Computed values

Q: What does r²SCAN give for H interstitial defect in amorphous Ga2O3 (+1 charge, hydroxyl H on an O linked to Ga at 1.92, 2.15 Å, next O at 2.42 Å from H) (remark: a learned potential made the glass; this method's wavenumbers just missed their lab check)?
A: The harmonic O–H stretch wavenumber is 3706 1/cm, the R_O-H is 0.968 Å and the Bader charge on H is 0.57 e.

Q: What does r²SCAN with HSE06 band edges give for a Ge dopant on an Y site (Ge_{Y}) in cubic Y2O3 [Ia-3, No. 206] (Wyckoff 8a site, 6-fold coordinated by O, mean neighbour distance 2.28 Å) (remark: such peaks were too low in GaN; this method missed its lab check on levels)?
A: The free-to-bound emission peak (radiative hole capture, initial q = -1) is 1.85 eV.

Task: estimate the rev-vdW-DF2 result for Al(C2H5)I2 on the Al-terminated (110) surface of Al3Ti.
Answer: ZPE change on adsorption 0 eV, net adsorbate charge (Bader partitioning of the electron density) -1.04 e, ΔΦ_ads at an area of 1.4 nm² per adsorbate 0.31 eV and top harmonic vibrational frequency of the adsorbed species 2969 1/cm

Task: estimate the optB88-vdW//rev-vdW-DF2 result for the reaction N2H4* → 2 NH2* on Ru(0001) precovered with 1.3 PhEt per nm² (1.59 nm² cell, PhEt: ethylbenzene) (remark: not checked against measurements).
Answer: ΔE_rxn (species adsorbed separately) -1.73 eV

Task: estimate the r²SCAN + defect scattering theory result for a substitutional In dopant (In_{Mo}) in Mo [Im-3m, No. 229].
Answer: Δρ_0/c in the dilute limit 6.37 μΩ cm per at.%

Q: What does HSE06-D3(BJ)//r²SCAN+rVV10 give for the reaction O-H* + HfCl4 → O-HfCl3* + HCl on dried a-SiO2 with strained, exposed Si sites and 1.4 free OH/nm² (surface cell area 1.45 nm²) (remark: not checked against measurements; one patch of a glass that a learned potential made; the slab has a lower form)?
A: The final-state energy with products adsorbed, relative to reactants at infinite separation is -0.94 eV, the ΔE, separated reactants → separated products is -0.49 eV and the reaction energy for desorption of the gaseous product is 0.44 eV.

Q: What does r²SCAN give for the 30° partial dislocation of Shockley type in Si [Fd-3m, No. 227] (Burgers vector 1/6⟨112⟩, line along ⟨110⟩, glide plane (111), core structure: glide set, with its core atoms paired along the line, dipole array with cores 18 Å apart) (remark: not checked against measurements)?
A: The minimum bond angle at the core is 90 °, the maximum bond angle at the dislocation core is 126 °, the min. ΔV_Voronoi/V_bulk at the core is -5.0 % and the upper limit of the per-atom Voronoi volume change with respect to the perfect crystal, core region is 8.3 %.

Q: What does PBEsol on r²SCAN+rVV10 geometries give for a short-circuited NbN(111)/Al0.67Sc0.33N(0001)/NbN(111) capacitor with a wurtzite film and Nb-terminated electrodes (8 cation layers, ordered alloy whose minority cations form zigzag chains, rocksalt NbN pseudomorphic to the film, single ferroelectric domain, abrupt junctions) (remark: not checked against measurements; the electrode is strained by up to 5.0%; a band edge may be pinned at the Fermi level)?
A: The out-of-plane electric field E_film (negative if opposed to the polarization P) is -3.4 MV/cm.

Task: estimate the PBE0-D3(BJ)//ωB97X-D3(BJ) result for the gas-phase ion-pair formation e⁻ + WPhF5 → WF5⁻ + Ph⁺ + e⁻ (remark: not checked against measurements).
Answer: thermochemical onset at 0 K 8.47 eV

Task: estimate the HSE06 on r²SCAN geometries result for an O atom (bonded to 2 In and 2 Zn; 3.69 Å from the defect) at interstitial H (charge -1; as a hydroxyl; nearest metals Zn at 2.6 Å, In at 2.7 Å, In at 2.8 Å, Zn at 2.9 Å and Zn at 2.9 Å) in a-InZnO (In:Zn = 1:3) (remark: such values missed their lab check; a learned potential made the glass; it may ionize in a larger cell; metals trap two of the electrons, and in HSE06 such forms are almost never as stable as charge +1).
Answer: ¹⁷O quadrupole coupling C_Q (eQV_zz/h) -2.41 MHz

Q: What does r²SCAN give for antipolar Pbca-Hf0.5Zr0.5O2 with 18.8% of the host cations replaced by antimony and 4.69% of the oxygen sites left vacant to compensate (zero stress, one Hf13Zr13Sb6O61 special quasirandom structure (SQS)) (remark: not checked against measurements; the antipolar phase is strongly distorted)?
A: The relative energy (polar Pca2_1 phase = 0) is 18.5 meV per formula unit.

Task: estimate the r²SCAN-D4//ωB97X-D3(BJ) result for the gas-phase dissociation SiClBr → SiCl + Br (remark: not checked against measurements).
Answer: bond strength (BDE, 0 K) 3.77 eV